Computed values

Formula; Case; Theory; Remark; Energy of the saddle point relative to the starting site, without zero-point energy [eV]
near-surface outward diffusion of atomic O in the Al-terminated Al3Ti(110) slab; 10.0 O/nm² adlayer (7/cell), weakest-bound atom, 2.15–5 Å deep → subsurface ≤ 2.15 Å deep, most stable site of each range, rest on the surface; BEEF-vdW on rescaled rev-vdW-DF2 geometries; "not checked against measurements; the layer reconstructs the surface, and other reconstructions may be lower; not the effective barrier, as the route passes a lower minimum that would trap the atom"; 0.13
outward diffusion of O at the TiN(100) surface; 5.6 O/nm² adlayer (4/cell), weakest-bound atom, 2.15–4.3 Å deep → subsurface ≤ 2.15 Å deep, most stable site of each range, rest on the surface; RPBE on rescaled rev-vdW-DF2 geometries; "not checked against measurements; metastable, as a structure with a displaced host atom lies over 1 eV lower; the saddle leads to a state with a displaced host atom; not the effective barrier, as the route passes a lower minimum that would trap the atom"; 1.13